Simulation summary

| Compound | Symmetry | System | Method | Ionization potential [eV] |
|---|---|---|---|---|
| magnesium vanadium nitride (MgVN$_{2}$) | P2/c, No. 13 | (10$\bar{1}$) facet, MgVN$_{2}$-terminated, with MgVN$_{2}$ beneath, from the bulk band edges | HSE06 hybrid DFT | 4.2 |
| alpha-BaZn2As2 | Pnma | (001) surface, ending in As over Zn, from the bulk band edges | HSE06 hybrid DFT | 4.5 |